tetragonal LaYAl2O6 in #121
functional: WC
calculated energy band gap: 3.6 eV

L10 NiFe in P4/mmm, +1.5% biaxial strain in the (001) plane
functional: PBE
calculated energy band gap: 0.0 eV

Sr2GaMnO5F in Pmmm, +3% shear strain between [100] and [001]
functional: PBE
remark: not the ground state
calculated energy band gap: 0.0 eV

half-Heusler ZrCoBi, -1% uniaxial strain along [001]
functional: PBE
calculated energy band gap: 1.0 eV